DFT results

- Mn(AsF6)2 in P-1: r2SCAN+U+rVV10 maximum phonon frequency 786 1/cm, highest LO phonon frequency at Γ 786 1/cm, DOS-weighted average phonon frequency ω_av 342 1/cm, Debye temperature Θ_D based on the mean phonon frequency ⟨ω⟩ 657 K, width of the largest phonon bandgap 78 1/cm, zero-point vibrational energy 63.7 meV per atom
- Cs2Rb3KI6 in C2/m: r2SCAN+rVV10 (remark: without LO-TO splitting) highest Γ-point phonon frequency 98 1/cm
- AgCuF6 in P312, at 600 K: DFT (r2SCAN) median phonon mean free path for heat conduction 15 nm, median phonon group velocity (heat-carrying modes) 2.7 km s⁻¹, median relaxation time of heat-carrying phonons 5.0 ps
- fergusonite PrNbO4: DFT (r2SCAN) V/N 13.7 Å³ per atom